Computed values

1. Ni9O10Zn [P-1]: DFT-HSE06 density 6.83 g/cm³, formation energy with respect to competing phases 16 meV per atom
2. Ca2Ga3Pd4 [Cmce]: DFT-r2SCAN density 7.36 g/cm³, formation energy with respect to competing phases 5 meV per atom, cohesion energy 4.03 eV per atom, N(EF) 0.38 per eV per atom
3. Ge6La4Mg7 [C2/m]: DFT-r2SCAN density 4.76 g/cm³, formation energy with respect to competing phases -4 meV per atom, cohesion energy 3.66 eV per atom, N(EF) 0.29 per eV per atom
4. O4SnV [I41md]: r2SCAN+U density 5.90 g/cm³, formation energy with respect to competing phases 40 meV per atom
5. Eu2Te5 [Cmcm]: r2SCAN+rVV10 density 7.18 g/cm³, formation energy with respect to competing phases 21 meV per atom, cohesion energy 3.60 eV per atom, N(EF) 1.03 per eV per atom
6. Rh7Ru5 [Amm2]: r2SCAN+rVV10 density 12.57 g/cm³, formation energy with respect to competing phases 17 meV per atom, cohesion energy 6.17 eV per atom, N(EF) 1.16 per eV per atom
7. F32Hg7Rb16Sr [P4/mmm]: DFT-r2SCAN density 4.94 g/cm³, formation energy with respect to competing phases 16 meV per atom, cohesion energy 3.31 eV per atom
8. Ca2LaRuO6 [Pc]: DFT-r2SCAN density 5.22 g/cm³, formation energy with respect to competing phases -18 meV per atom, cohesion energy 5.86 eV per atom
9. TeTi2 [Pnma]: DFT-r2SCAN density 6.47 g/cm³, formation energy with respect to competing phases 60 meV per atom, cohesion energy 4.41 eV per atom, N(EF) 0.54 per eV per atom
10. AgCuSnTe4Zn [I-4]: r2SCAN+rVV10 density 6.00 g/cm³, formation energy with respect to competing phases 25 meV per atom, cohesion energy 3.02 eV per atom, N(EF) 0.03 per eV per atom
11. MgO3Rh [P21/m]: DFT-r2SCAN density 5.45 g/cm³, formation energy with respect to competing phases 103 meV per atom, cohesion energy 4.79 eV per atom, N(EF) 0.12 per eV per atom
12. D019 Ti3Sn [P63/mmc], no spin: DFT-r2SCAN density 6.11 g/cm³, cohesion energy 4.64 eV per atom, N(EF) 1.075 per eV per atom; vs expt.: Ti3Sn (P63/mmc): density = 6 g/cm³
13. Ge4Th2Zr3 [P21/c]: DFT-r2SCAN density 8.64 g/cm³, formation energy with respect to competing phases -38 meV per atom, cohesion energy 5.88 eV per atom, N(EF) 0.66 per eV per atom
14. Cr23C6-type B6Co23: DFT-r2SCAN density 8.45 g/cm³, formation energy with respect to competing phases 34 meV per atom, cohesion energy 5.11 eV per atom, N(EF) 0.78 per eV per atom
15. O5SnTi2 [Pmmn]: DFT-r2SCAN density 4.76 g/cm³, formation energy with respect to competing phases 127 meV per atom, cohesion energy 6.07 eV per atom
16. AgCuSiTe4Zn [I-4]: DFT-r2SCAN density 5.70 g/cm³, formation energy with respect to competing phases 26 meV per atom, cohesion energy 2.96 eV per atom